DFT results

Formula; Space group; Case; Functional; Remark; Result
NaNbO3; R3c; Hg substituting for Na, 1 in 8; LDA; -; "M_tot per cell 0.977 μ_B; maximum spin magnetic moment on a single atom 0.395 μ_B"
tetragonal Pt3Al; P4/mbm, no. 127; In incorporated on the Al sublattice, 1 of 8 replaced; vdW-DF-cx; doubtful: it includes the strain energy of another functional's geometry; substitution energy E_sub 1.66 eV
monoclinic Al3 Ti2 Zr3; C2, no. 5; -; EAM (force field); -; "transverse elastic wave velocity in the polycrystal 1.867 km s⁻¹; θD from the mean sound velocity 232.3 K"
Ta2BP; P63/mmc; (11-20) surface, 6.6 Å film; vdW-DF2; -; electronic DOS in a window of about ±0.2 eV centered on the Fermi energy 0.582 states/eV per atom
monoclinic Mo2 Re2 S5 Se3; Pm, no. 6; -; rVV10; -; electronic DOS in a window of about ±0.4 eV centered on the Fermi energy 0.447 states/eV per atom
cubic perovskite SrNiO3; -; Mg incorporated on the Ni sublattice, 1 of 8 replaced; r2SCAN; doubtful; "electronic DOS in a window of about ±0.4 eV centered on the Fermi energy 0.779 states/eV per atom; electron spin polarization in an energy window around EF 10.76 %; M_tot per cell 2.03 μ_B; maximum spin magnetic moment on a single atom 0.763 μ_B"
monoclinic Hf1 O6 Sn1 Sr2; P2_1/c, no. 14; Nb incorporated on the Hf sublattice, 1 of 4 replaced; r2SCAN; doubtful; substitution energy E_sub 3.45 eV
CoNi; C2/m; (001) surface, 3.8 Å film; PBEsol; -; work function 5.04 eV
monoclinic Co3 Ir1 Te8; C2/m, no. 12; -; HISS; -; calculated band-gap energy 0.00 eV
Ru2Ni3Al5; Cmmm; -; r2SCAN; -; average volume per atom 12.4 A^3/atom
rhombohedral LaNiO3; -; (11-20) surface plane, t_film = 8.1 Å; AM05; doubtful; work function 5.25 eV
cubic Cl6 Cs2 Pb1 Pd1; Fm-3m, no. 225; Pt incorporated on the Pd sublattice, 1 of 4 replaced; r2SCAN; -; electronic DOS in a window of about ±0.4 eV centered on the Fermi energy 0.366 states/eV per atom